DFT results

| compound | system | method | remark | result |
|---|---|---|---|---|
| reaction Ir(C2H4)2(acac)* → Ir(CH3C(O)CC(CH3)O)(C2H4)2* + H* on Ir(111) precovered with 5.6 NH per nm² | 1.61 nm² cell, acac: acetylacetonate | harmonic transition-state theory on RPBE//rev-vdW-DF2 | the layer has a lower arrangement that the search missed; the layer rearranges into a higher form than its reference, and a lower one may exist; the search may have missed a lower arrangement of the layer; may be too fast, as any rise to the separated fragments isn't counted; the reactant is unbound in this method, so this means little | 200 °C forward rate constant, log10(k/s⁻¹) 3.7; 300 °C forward rate constant, log10(k/s⁻¹) 5.5; 400 °C forward rate constant, log10(k/s⁻¹) 6.8 |
| the reaction MoF5* → MoF4* + F* on Mo(110) precovered with 14.3 Al per nm² | 1.12 nm² cell | harmonic transition-state theory on optB88-vdW//rev-vdW-DF2 | the same calculation in rev-vdW-DF2 missed its lab check on clean surfaces' barriers; an adsorbed state may be short-lived; it may split as it lands; may be too fast, as any rise to the separated fragments isn't counted | 200 °C forward rate constant, log10(k/s⁻¹) 12.4; 300 °C forward rate constant, log10(k/s⁻¹) 12.5; 400 °C forward rate constant, log10(k/s⁻¹) 12.5 |
| reaction Rh(CH2CHCHCH2)(Cp)* + H* → Rh(CH2CHCHCH2)* + CpH* on Rh(111) precovered with 12.7 H per nm² | simulation cell of 1.57 nm² in the surface plane | harmonic transition-state theory on r2SCAN+rVV10//rev-vdW-DF2 | the same calculation in rev-vdW-DF2 missed its lab check on clean surfaces' barriers; an adsorbate's ring lies on the surface, and has nearly left its metal; an adsorbed state may be short-lived; the barrier may be too low, as DFT didn't follow the whole path; the slab's lower magnetic state isn't used; may be too fast, as any rise to the separated fragments isn't counted | log10 of the forward rate constant in s⁻¹ at 200 °C, per site at unit coverages 4.8; log10 of the forward rate constant in s⁻¹ at 300 °C, per site at unit coverages 6.3; log10 of the forward rate constant in s⁻¹ at 400 °C, per site at unit coverages 7.3 |
| reaction HN(CH3)2* → N(CH3)2* + H* on Al-terminated γ-TiAl(110) precovered with 8.8 C per nm² | simulation cell of 1.37 nm² in the surface plane | harmonic transition-state theory on rev-vdW-DF2 | this method missed its lab check on clean surfaces' barriers; the surface itself rearranges; the layer rearranges into a lower form than its reference; the layer has a lower arrangement that the search missed; counts from the reactant's rearranged layer; may include a further rebuilding of the surface; the layer is metastable | 200 °C forward rate constant, log10(k/s⁻¹) 10.4; 300 °C forward rate constant, log10(k/s⁻¹) 10.9; 400 °C forward rate constant, log10(k/s⁻¹) 11.2 |
| elementary step Ni(CH<sub>2</sub>CHCH<sub>2</sub>)<sub>2</sub>* → Ni(CH<sub>2</sub>CHCH<sub>2</sub>)* + CH<sub>2</sub>CHCH<sub>2</sub>* on NiAl(110) (Al/Ni termination) precovered with 6.4 CH<sub>3</sub> per nm² | simulation cell of 0.94 nm² in the surface plane | harmonic transition-state theory on optB88-vdW//rev-vdW-DF2 | the same calculation in rev-vdW-DF2 missed its lab check on clean surfaces' barriers; the barrier may be far too high, as the path may not begin at the reactant's lowest pose; the layer rearranges into a higher form than its reference, and a lower one may exist; may be too fast, as any rise to the separated fragments isn't counted | 200 °C forward rate constant, log10(k/s⁻¹) -1.4; 300 °C forward rate constant, log10(k/s⁻¹) 0.9; 400 °C forward rate constant, log10(k/s⁻¹) 2.6; log₁₀ of the reaction probability per gas-surface collision at 300 °C, without blocking by the layer -8.8 |
| N<sub>2</sub>O* → N<sub>2</sub>* + O* on Cp-precovered Ru(0001) (1.9 Cp/nm²) | simulation cell of 1.59 nm² in the surface plane | harmonic transition-state theory on rev-vdW-DF2 | this method missed its lab check on clean surfaces' barriers | 200 °C forward rate constant, log10(k/s⁻¹) 11.9; 300 °C forward rate constant, log10(k/s⁻¹) 12.2; 400 °C forward rate constant, log10(k/s⁻¹) 12.3; log10 of the reverse reaction rate per site in s⁻¹ at unit coverages and 300 °C -11.4; log₁₀ of the reaction probability per gas-surface collision at 300 °C, without blocking by the layer 0.0 |
| decomposition of adsorbed Co(CH<sub>2</sub>CHCH<sub>2</sub>)(CO)<sub>3</sub> to adsorbed Co(CO)<sub>3</sub> and adsorbed CH<sub>2</sub>CHCH<sub>2</sub> on Co/Si-terminated CoSi<sub>2</sub>(110) | - | harmonic transition-state theory on r2SCAN+rVV10//rev-vdW-DF2 | the same calculation in rev-vdW-DF2 missed its lab check on barriers; an adsorbed state has a lower form, perhaps behind a barrier; the path may rise further; only an estimate, as no saddle converged; further bonds break past the saddle | 200 °C forward rate constant, log10(k/s⁻¹) 10.8; 300 °C forward rate constant, log10(k/s⁻¹) 11.0; 400 °C forward rate constant, log10(k/s⁻¹) 11.2 |
| *HCO → *CH + *O on the Hf/N-terminated HfN(100) facet | - | harmonic transition-state theory on optB88-vdW//rev-vdW-DF2 | the same calculation in rev-vdW-DF2 missed its lab check on barriers | 200 °C forward rate constant, log10(k/s⁻¹) -1.6; 300 °C forward rate constant, log10(k/s⁻¹) 0.9; 400 °C forward rate constant, log10(k/s⁻¹) 2.6; log10 of the reverse reaction rate per site in s⁻¹ at unit coverages and 300 °C 0.2 |